[PBE0-D3(BJ)//ωB97X-D3(BJ)] gas-phase dissociative electron attachment e⁻ + GeHMeCl2 → GeMeCl2⁻ + H (remark: not checked against measurements): reaction threshold energy from thermochemistry at 0 K = 0.50 eV
[HSE06] indium gallium zinc oxide (P2/m), V_Ga–Si_Ga center, Ga and Zn ordered in rows, charge -1, spin 1/2, about C1 symmetry, nucleus: Ga with 5 O at 1.85 to 2.20 Å, 1.89 Å from the atom with the most spin (remark: this charge is never the stable one; the isotropic part lacks core polarization): A_iso(⁶⁹Ga) = -91.1 MHz, anisotropic part (A∥ − a_iso)/2 of the ⁶⁹Ga hyperfine interaction = -0.85 MHz
[transition-state theory on r2SCAN+rVV10] pristine Mo(110), reaction [C2H5O]* + Mo(PhEt)2 → [C2H5O]Mo(PhEt)* + PhEt (Mo(PhEt)2 = bis(ethylbenzene)molybdenum) at a full inhibitor layer of ethanol (bound by EtOH → C2H5O* + ½ H2; 5.9 per nm²), less one molecule per cell,, 1.54 nm² periodic slab, gas held at 10 Pa (remark: not checked against measurements; from a constrained structure, not a true saddle; the reference layer relaxed to a lower form; with estimated vibrations): lg(A/s⁻¹) for the forward reaction of the adsorbed reactant, T = 250 °C = 12.5, log10 of the forward rate constant from the adsorbed state (s⁻¹) at 250 °C = -12.4
[PBEsol] wurtzite GaN with Zn on 4.17% of the cation sites and Ti on 4.17% of the cation sites, stress-free, one quasi-random Ga44Zn2Ti2N48 cell, uniform polarization reversal through the layered hexagonal structure (remark: not checked against measurements): polarization reversal barrier = 414.3 meV per formula unit, energy offset of the reversed-polarization state from the starting state, without dopant migration = 0.7 meV per formula unit, ferroelectric polarization Ps along c, half of the total reversal 2P_s = 133.0 μC/cm²
[optB88-vdW//rev-vdW-DF2] splitting of surface-bound Ru(CH3C(CH)C(CH2)CH3)(CO)3 into surface-bound Ru(CO)3 and CH3C(CH)C(CH2)CH3 on ruthenium(10-11) (remark: the same calculation in rev-vdW-DF2 missed its lab check): activation energy from the adsorbed reactant = 0.30 eV
[RPBE + dilute-defect thermodynamics with r2SCAN vibrations] rhodium aluminide (Pm-3m), V_Rh defect (remark: the same calculation in r2SCAN missed its lab check on diffusion in compounds): log10 of the equilibrium defect concentration per lattice site at 400 °C in the stoichiometric crystal = -7.1, log₁₀ of the thermal-equilibrium defect concentration per lattice site at 400 °C for an 0.2 at.% Al excess = -2.4, log₁₀ of the thermal-equilibrium defect concentration per lattice site at 400 °C for an 0.2 at.% Rh excess = -11.8
[r2SCAN on r2SCAN+rVV10 geometries] bare monoclinic HfO2(-111), surface O atom (bonded to 3 Hf, and to Si of the adsorbate; 0.2 Å below the adsorbate-free surface's top heavy atom) beside reacted Si2Cl6 (split into Cl4Si2 (on Hf and O) and 2 × Cl (on Hf)), coverage 0.76 per nm² (remark: other products may be lower): Q_Bader of O (ground state) = -1.54 e, Bader charge of O with the core hole (hole charge included) = -0.92 e
[optB88-vdW//rev-vdW-DF2] the reaction CH3CCHC* → CH2CCHC* + H* on Ni(111) (remark: not checked against measurements): reaction energy E_rxn, non-interacting separate adsorbates = -0.03 eV
[r2SCAN] D022 NbPd3 (I4/mmm), cell and coordinates from the r²SCAN meta-GGA: Sharvin conductance per unit area through the (001) plane = 0.452 ×10¹⁵ S/m², Sharvin conductance per unit area through the (100) plane = 0.591 ×10¹⁵ S/m², Sharvin conductance per unit area through the (110) plane = 0.634 ×10¹⁵ S/m², Sharvin conductance per unit area through the (101) plane = 0.564 ×10¹⁵ S/m², Sharvin conductance per unit area through the (111) plane = 0.614 ×10¹⁵ S/m²
[r2SCAN] In-Ga-Zn oxide (amorphous, 1:3:6 metal atomic ratio), O atom (bonded to 1 Ga and 3 Zn; 2.97 Å from the defect) at an O vacancy holding one H (charge +1; as H on metal; the missing O was bonded to 1 Ga and 3 Zn; nearest metals Zn at 1.8 Å, Zn at 1.9 Å, Zn at 2.3 Å, Ga at 2.8 Å and Zn at 3.3 Å) (remark: not checked against measurements; a learned potential made the glass; without the cell's charged background, about 0.2 eV higher per unit of positive charge; with the core hole its sign may differ): initial-state oxygen 1s core-electron binding energy minus its mean value in the film without defects = 0.41 eV, O 1s BE shift (initial state only, same atom, defective minus pristine) = 0.22 eV
[r2SCAN (VASP)] InP (F-43m), Sc on In's site at the coherent twin boundary on (111), a rotation twin, charge 0: Bader charge of Sc at the site nearest the fault plane = 1.7 e, closest scandium–phosphorus contact at the position nearest the plane of the fault = 2.562 angstrom, off-center displacement of Sc at the site closest to the fault plane = 0.01 angstrom, Bader charge on Sc in the bulk-like region far from the fault = 1.7 e, shortest Sc–P bond length far from the fault = 2.562 angstrom, distance of the Sc atom from its ideal site in the bulk-like region far from the fault = 0.00 angstrom
[r2SCAN ΔSCF] In-Ga-Zn oxide (amorphous, 1:2:1 metal atomic ratio), O atom (of a hydroxyl; neighbours Ga at 1.85 Å (which has 4 O), In at 2.11 Å (6 O); H at 1.003 Å; 1.0 Å from the defect) at interstitial H (charge +1; as a hydroxyl; nearest metals Ga at 2.5 Å, Ga at 2.5 Å, In at 2.6 Å, Ga at 2.9 Å and Ga at 3.3 Å) (remark: a learned potential made the glass; without the cell's charged background, about 0.2 eV higher per unit of positive charge): ΔEB(O 1s) with respect to the pristine-film O average = 0.98 eV
[r2SCAN] sigma-3 asymmetric tilt grain boundary (441)/(225) with tilt axis [1-10] in fcc Ir: min. Ir-Ir interatomic distance, d_min = 2.61 angstrom
[r2SCAN+rVV10] amorphous SiCN:H dielectric whose H atomic fraction is 39% (represented by Si36N22C28H54), reaction Si-C + HCl → Si-Cl + H-C of one molecule with one Si-C bond, Si–C scission at a site chosen as representative, 1.85 Å bond, target Si bound to 1 H, 1 N and 2 C, leaving-group C to 1 H and 3 Si at 106°, 110° and 116° to the cleaved bond (remark: barely checked against measurements; the glass is a bond-switching model; probably about 0.2 eV too low, to judge by coupled cluster on molecules; the highest of 2 saddles): energy of the transition state with respect to the separated reactants (free molecule and glass) = 2.05 eV, barrier height from the molecule's lowest-energy configuration adjacent to the bond = 2.28 eV
[PBEsol] w-ZnO:Mg with Mg at 25% of cation sites, zero external stress, random alloy modelled by one Zn36Mg12O48 SQS (remark: not checked against measurements): lattice parameter a = 3.240 angstrom, c lattice parameter = 5.189 angstrom
[r2SCAN+rVV10] AlN(0001) surface with three quarters of its outermost Al atoms capped by OH and the remainder by H2O, etch step *Al + *OH + HF(g) + H2O(g) → *Al-F + H2O(g) + H2O(g) (HF turning OH into H2O, with H2O as the proton's relay), periodic slab with a lateral area of 1.00 nm² (remark: other bonds change too; the polar slab has an unscreened field; the surface is metastable, as it has a lower form): Al-F distance in the product between the atoms that were meant to bond = 3.36 Å